First-principles data

amorphous HfO2 with 6.7 OH/nm², reaction O-H* + HfCp(NMe2)3 → O-Hf(C5H5)(NMe2)2* + HNMe2 (HfCp(NMe2)3 = (cyclopentadienyl)tris(dimethylamido)hafnium) at a full inhibitor layer of 1-octanethiol (bound by OctSH + OH* → C8H17S* + H2O; 4.2 per nm²), surface cell area 1.19 nm², p = 10 Pa; transition-state theory on optB88-vdW//r²SCAN+rVV10 (remark: not checked against measurements; from a constrained structure, not a true saddle; one patch of a glass that a learned potential made; with estimated vibrations); decadic logarithm of the rate coefficient in s⁻¹ for reaction out of the adsorbed state at 250 °C: -120.2
bare Cu(111), reaction Ru(PhEt)(Et-chd) → Ru(PhEt)* + Et-chd* (Ru(PhEt)(Et-chd) = (1-ethyl-1,4-cyclohexadiene)(ethylbenzene)ruthenium) at a full inhibitor layer of butanethiol (bound by BuSH → C4H9S* + ½ H2; 6.1 per nm²), less one molecule per cell,, 1.48 nm² cell, gas at 10 Pa; transition-state theory on rev-vdW-DF2//r²SCAN+rVV10 (remark: not checked against measurements; a surface atom is drawn up, over an unknown barrier; from a constrained structure, not a true saddle; its electronic state is in doubt; the inhibitors move aside, over an unknown barrier; with estimated vibrations); decadic logarithm of the rate coefficient in s⁻¹ for reaction out of the adsorbed state at 250 °C: -22.8
bare TiN(100) surface, reaction [C5H4N]* + Mo(CO)6 → [C5H4N]Mo(CO)5* + CO at a full inhibitor layer of pyridine (bound by pyridine → C5H4N* + ½ H2; 4.5 per nm²), surface cell area 1.78 nm², p = 10 Pa; transition-state theory on optB88-vdW//r²SCAN+rVV10 (remark: not checked against measurements; from a constrained structure, not a true saddle; its electronic state is in doubt; with estimated vibrations); decadic logarithm of the rate coefficient in s⁻¹ for reaction out of the adsorbed state at 250 °C: -42.6
amorphous SiO2 with 4.1 OH/nm², reaction O-H* + Ru(acac)3 → O-Ru(acac)2* + Hacac (Ru(acac)3 = tris(acetylacetonato)ruthenium) at a full inhibitor layer of acetic acid (bound by AcOH + OH* → C2H3O2* + H2O; 3.4 per nm²), less one molecule per cell,, surface cell area 1.45 nm², p = 10 Pa; transition-state theory on optB88-vdW//r²SCAN+rVV10 (remark: not checked against measurements; crowded by its periodic images; from a constrained structure, not a true saddle; one patch of a glass that a learned potential made; the slab has a lower form; the top may be a constrained point on the way into the layer; with estimated vibrations); decadic logarithm of the rate coefficient in s⁻¹ for reaction out of the adsorbed state at 250 °C: -5.5
amorphous MoO3 with 4.1 OH per nm² (a model of molybdenum's native oxide), reaction Ru(tmm)(CO)3 → Ru(tmm)(CO)2* + CO (Ru(tmm)(CO)3 = tricarbonyl(trimethylenemethane)ruthenium) at a full inhibitor layer of (dimethylamino)trimethylsilane (bound by SiMe3(NMe2) + H* → SiC3H9* + C2H7N; 2.7 per nm²), 1.46 nm² cell, gas at 10 Pa; transition-state theory on optB88-vdW//r²SCAN+rVV10 (remark: not checked against measurements; one patch of a glass that a learned potential made; with estimated vibrations); decadic logarithm of the rate coefficient in s⁻¹ for reaction out of the adsorbed state at 250 °C: -4.7; common logarithm of the rate coefficient for the reverse process (per second) at 250 °C: 9.7; log10(k_des/s⁻¹) of the gaseous product at 250 °C: 12.5; log10 of the probability of reaction per gas-surface collision at 250 °C: -16.8
Si(100) (2×1) reconstructed surface with every dimer atom capped by one H, reaction Si-H* + SnCl4 → Si-SnCl3* + HCl, surface cell area 1.18 nm², p = 10 Pa; transition-state theory on HSE06-D3(BJ)//r²SCAN+rVV10 (remark: r2SCAN+rVV10 missed its lab check on sticking probabilities; an approximate top, which may be no true saddle); decadic logarithm of the rate coefficient in s⁻¹ for reaction out of the adsorbed state at 250 °C: 1.6
clean W(110) surface, reaction HfCp(NMe2)3 → Hf(C5H5)(NMe2)2* + NMe2* (HfCp(NMe2)3 = (cyclopentadienyl)tris(dimethylamido)hafnium) at a full inhibitor layer of ethanethiol (bound by EtSH → C2H5S* + ½ H2; 6.1 per nm²), surface cell area 1.48 nm², p = 10 Pa; transition-state theory on rev-vdW-DF2//r²SCAN+rVV10 (remark: not checked against measurements; from a constrained structure, not a true saddle; with estimated vibrations); decadic logarithm of the rate coefficient in s⁻¹ for reaction out of the adsorbed state at 250 °C: -47.0
clean Ru(0001) surface, reaction CoCp2 → C10H9Co* + H* (by C-H scission; CoCp2 = bis(cyclopentadienyl)cobalt) at a full inhibitor layer of acetic acid (bound by AcOH → C2H3O2* + ½ H2; 7.6 per nm²), surface cell area 1.57 nm², p = 10 Pa; transition-state theory on optB88-vdW//r²SCAN+rVV10 (remark: not checked against measurements; from a constrained structure, not a true saddle; the inhibitors move aside, over an unknown barrier; with estimated vibrations); decadic logarithm of the rate coefficient in s⁻¹ for reaction out of the adsorbed state at 250 °C: -41.0
wurtzite CoO(0001) with 5.7 bridging OH per nm² (a model of cobalt's native oxide), reaction O-H* + Hf(NO3)4 → O-Hf(NO3)3* + HNO3, 1.40 nm² cell, gas at 10 Pa; transition-state theory on HSE06-D3(BJ)//r²SCAN+rVV10 (remark: r2SCAN+rVV10 missed its lab check on sticking probabilities; a lower path may exist; includes a rearrangement of the surface; the adsorbed molecule has a nearly broken bond; with estimated vibrations); decadic logarithm of the rate coefficient in s⁻¹ for reaction out of the adsorbed state at 250 °C: -2.7
amorphous Si2N2O with 1.7 NH2, 3.4 OH and 3.4 NH per nm², reaction O-H* + Hf(NMe2)4 → O-Hf(NMe2)3* + HNMe2 (Hf(NMe2)4 = tetrakis(dimethylamido)hafnium) at a full inhibitor layer of (dimethylamino)trimethylsilane (bound by SiMe3(NMe2) + H* → SiC3H9* + C2H7N; 2.5 per nm²), 1.18 nm² cell, gas at 10 Pa; transition-state theory on HSE06-D3(BJ)//r²SCAN+rVV10 (remark: not checked against measurements; from a constrained structure, not a true saddle; its edge-sharing tetrahedra may be unusually reactive; one patch of a glass that a learned potential made; the slab has a lower form; with estimated vibrations); decadic logarithm of the rate coefficient in s⁻¹ for reaction out of the adsorbed state at 250 °C: -35.0